Computed values

[LDA] Li3Ir [Fm-3m]: magnetization M = 0.00 Bohr magnetons per atom